Calculated properties

Ti2SrBaO6 (Fm-3m)
functional: rigid-ion Morse (force field)
remark: doubtful: the cell and its end members may not have kept one structure
enthalpy of mixing ΔH_mix from the I4/mcm end members SrTiO3 and BaTiO3: 5.880 meV atom⁻¹